DFT results

We ran LDA on arsenic substituting for tellurium in SbTeBr (space group P3m1, no. 156) (1 in 9) and found that its calculated largest gap near EF is 0.619 eV and its calculated occupied-unoccupied gap is 0.000 eV.
We ran MACE-MPA-0 (machine-learned potential) on a neutral missing oxygen atom (site 2 of 2) in NaIO3 (space group Pnma, no. 62) (40-atom cell, from the pure elements) and found that its E_form is 1.75 eV.
We ran r²SCAN on palladium substituting for cobalt in ZrCo2Si2 (space group I4/mmm, no. 139) (1 in 10) and found that its lattice parameter along the a axis is 3.733 Å, its c is 9.702 Å, its mean distance between the dopant and its 4 nearest neighbours is 2.340 Å and its volumetric strain based on volume per atom is 1.798 %.
When Zn5MgO6 (space group C2/m, no. 12) is calculated with HSE06, the calculated direct gap Eg,dir is 3.122 eV.
We ran SCAN+rVV10 on neutral gallium on the lanthanum site in GaPd2LaMg (space group I-4m2, no. 119) (25-atom cell, from the pure elements) (remark: doubtful: it includes the strain energy of another functional's geometry) and found that its E_form is 2.57 eV.
When niobium substituting for tungsten (site 2 of 2) in ordered W0.75Mo0.25O3 (space group Pmm2, no. 25) (1 in 6) is calculated with r²SCAN, the lattice parameter along the a axis is 5.340 Å, the cell length b is 10.66 Å, the c is 3.989 Å, the mean distance between the dopant and its 5 nearest neighbours is 1.930 Å and the volumetric strain based on volume per atom is 1.150 %.
When FeLaF6(001) (space group Fm-3m, no. 225) (12.8 Å film) is calculated with r²SCAN, the ionization potential is 7.39 eV.
When V2SrO6(110) (space group C2/m, no. 12) (6.7 Å film) is calculated with SCAN+rVV10 (remark: doubtful: the cells may differ in a second way, such as a distortion that only some of them made, so their differences needn't come from the stated change), the electron affinity is 4.09 eV.
We ran PBEsol on gallium substituting for silicon in CsCl-type CoSi (space group Pm-3m, no. 221) (1 in 16) and found that its lattice parameter along the a axis is 2.759 Å, its mean distance between the dopant and its 8 nearest neighbours is 2.460 Å and its volumetric strain based on volume per atom is 0.493 %.
When InZr4C2S (space group P-6m2, no. 187) is calculated with PBEsol, the bulk modulus is 147 GPa.
We ran WC on the (11-20) surface of BaAuO2 (space group P63/mmc) (8.4 Å film) (remark: doubtful: it includes the strain energy of another functional's geometry) and found that its γ_surf is 0.44 J m-2.
We ran DD-r²SCANH on a neutral missing zinc atom (site 4 of 6) in Zn6MgO7 (space group Cm, no. 8) (28-atom cell) and found that its calculated largest gap near EF is 1.371 eV, its calculated occupied-unoccupied gap is 1.211 eV, its total spin moment ms of the cell is 2 Bohr magnetons and its highest spin moment of any atom is 0.711 Bohr magnetons.
We ran MGGAC on a neutral Se-on-Ag antisite in Ag2SbTe2Se (space group Cm) (36-atom cell) (remark: doubtful: the average over energy may be far from the value at the Fermi level itself, and can even change the other way) and found that its mean density of states in a window of roughly ±0.4 eV centred on EF is 0.524 states/eV per atom.
When β-NaFeO2-type InLiS2(100) (10.3 Å film) is calculated with PBEsol, the ionization potential is 6.00 eV.
We ran vdW-DF2 on the (11-20) surface of YZrCu2Ga2 (space group P-6m2) (4.2 Å film) (remark: doubtful: it includes the strain energy of another functional's geometry) and found that its γ_surf is 1.16 J m-2.
We ran SevenNet-l3i5 (machine-learned potential) on Zr3Ca2O8 (space group C2/m, no. 12) and found that its ΔEf is -3.24 eV atom⁻¹.